Calculated properties

[r²SCAN] Al4Zn4Mg3Cu5LiSe16 in No. 1: volume = 22 Å³ per atom